Simulation summary

* gaseous Si(OSiH3), name: (siloxo)silicon: binary-encounter-Bethe (BEB) theory on G0W0 levels//ωB97X-D3(BJ) (remark: not checked against measurements) total ionisation cross section σ_ion for 8 eV electrons 0.271 Å², total ionisation cross section σ_ion for 10 eV electrons 0.730 Å², total ionisation cross section σ_ion for 12 eV electrons 1.15 Å², total ionisation cross section σ_ion for 15 eV electrons 2.38 Å², total ionisation cross section σ_ion for 20 eV electrons 4.60 Å², total ionisation cross section σ_ion for 30 eV electrons 7.47 Å²
* β-silicon nitride, silver incorporated on the silicon sublattice (Ag_Si), charge +1, spin 2, about Cs symmetry, nucleus: Si with 4 N at 1.69 to 1.74 Å, 3.6 Å from the atom with the most spin, mean of 2 alike: r²SCAN on HSE06 geometries (remark: the ground state is unsure; the isotropic part lacks core polarization) ²⁹Si isotropic hyperfine coupling constant 5.60 MHz, b(²⁹Si) (A∥ = a + 2b) 0.20 MHz
* MgZnO2 (Pmc21) with W on 6.25% of the Mg sites (1.3×10²¹ cm⁻³), ordered alloy, periodic array of neutral dopants, at the undoped r2SCAN lattice, site symmetry m, no spin-orbit coupling: HSE06 on r²SCAN geometries (remark: not checked against measurements) computed band gap of the pristine host 3.844 eV
* hexagonal La2O3(0001) hydroxylated to 10.0 OH groups/nm², Si atom (in Cl5Si2; bonded to 3 Cl and Si, and to O of the surface) of the adsorbed product of the step O-H* + Si2Cl6 → O-Si(SiCl3)Cl2* + HCl (SiCl3 = trichlorosilyl), surface coverage 0.83 nm⁻²: PBEsol ΔSCF on r²SCAN+rVV10 geometries (remark: not checked against measurements; one of several forms of this termination; the surface is metastable, as it has a lower form; the product may have lower forms; a little less sure, as it converged slowly) Si 2p3/2 core-level shift with respect to Si bound to 3 Cl and another Si in gaseous Si2Cl6 -3.11 eV
* bilayer of GaSe-type GaInS2 (S-In-Ga-S from the bottom) on GaSe-type GaInS2 (S-Ga-In-S from the bottom) in AbbA BccB stacking, sites labeled bottom to top, uppercase for anions and lowercase for cations: r²SCAN+rVV10 (remark: not checked against measurements) interlayer distance between facing atomic planes 3.083 Å, potential step (top vacuum minus bottom vacuum) 2.5 mV, interlayer C-mode frequency (rigid-layer approximation) 14.6 cm^-1, interlayer breathing mode frequency in the rigid-layer approximation 27.7 cm^-1, atom-averaged electrostatic potential of the upper layer minus that of the lower layer 2.3 mV, electron transfer from the bottom layer to the top layer 0.18 ×10¹² cm⁻²
* reaction HCl* → Cl* + H* on Ni-terminated δ-Ni2Si(100) (axes b < a < c) precovered with 3.8 SiCl per nm², in-plane cell area 1.05 nm²: RPBE//rev-vdW-DF2 (remark: the clean surface's value is doubtful) change in transition-state energy from the clean surface, with both energies relative to the gas 0.03 eV
* clean In0.5Ga0.5As(110) slab, O atom (bonded to C, and to Ga of the surface; accepting an H bond from O) of intact adsorbed hexafluoroacetylacetone (enol), surface coverage 0.69 nm⁻²: HSE06 ΔSCF on r²SCAN+rVV10 geometries (remark: its lab check passed, but had no case like this; the alloy is an ordered stand-in) binding energy Eb of the oxygen 1s level with respect to the vacuum level of the surface without adsorbates (calibrated to one measured line) 536.18 eV
* regular bond between Al and Sn near the interface of amorphous Al2O3 on (001) SnO, 0.7 Å into the SnO from interface 1, total charge 0, reaction: Al-Sn + NH3 → Al-NH2 + H-Sn: RPBE (remark: one path at one site in one model; may include a change elsewhere in the stack; not checked against measurements) ΔE‡ (forward) 3.25 eV, reverse activation energy 1.57 eV, reaction energy ΔEr (EFS − EIS) 1.68 eV